DFT results

When Rb2Au2ZrTe4 [C222] is calculated with r2SCAN+rVV10 shifted to the HSE06 gap, the refractive index for 589 nm light polarised parallel to the a-axis is 3.39, the refractive index for 589 nm light polarised parallel to the b-axis is 3.45 and the refractive index for 589 nm light polarised parallel to the c-axis is 3.31.

When ThH2Cl2 [R-3m, No. 166] is calculated with r2SCAN+rVV10 shifted to the HSE06 gap, the n(E ⊥ c) at 589 nm is 2.19 and the refractive index for 589 nm light polarised parallel to the c-axis is 2.02.

Experimentally, CuO (C2/c) has a refractive index of 2.634 (at 589 nm). Experimentally, CuO (tenorite, C2/c) has a refractive index of 2.63 (at 589 nm). When copper monoxide [P4_2/mmc, No. 131] is calculated with r2SCAN shifted to the HSE06 gap, the n(E ⊥ c) at 589 nm is 2.61 and the refractive index for 589 nm light polarised parallel to the c-axis is 3.02.

We ran r2SCAN shifted to the HSE06 gap on CeB12H12 [P31c, No. 159] and found that its n(E ⊥ c) at 589 nm is 1.46 and its refractive index for 589 nm light polarised parallel to the c-axis is 1.55.